Calculated properties

- amorphous SiO<sub>2</sub> with 4.1 OH/nm², tetraisopropoxohafnium adsorbed on a full inhibitor layer of (dimethylamino)trimethylsilane (bound by SiMe3(NMe2) + H* → SiC3H9* + C2H7N; 2.8 per nm²), cell footprint 1.45 nm², gas pressure set to 10 Pa: transition-state theory on rev-vdW-DF2//r2SCAN+rVV10 (remark: not checked against measurements; one patch of a glass that a learned potential made; the slab has a lower form; with estimated vibrations) log10 of the equilibrium fractional coverage by the intact molecule, ignoring reactions (250 °C) -9.5